Q: What does HSE give for a neutral vacancy on the Au sublattice (next to 4 Au and 2 Sn) in triclinic Ca2Au8Sn [P-1, No. 2] (33-atom supercell, referenced to the pure elements) (remark: doubtful: it includes the strain energy of another functional's geometry)?
A: The defect formation enthalpy ΔHf is 0.79 eV.

Q: What does HISS give for the (110) facet of cubic MgPtAgGa [F-43m, No. 216] (8.9 Å thick layer)?
A: The electron work function is 4.46 eV.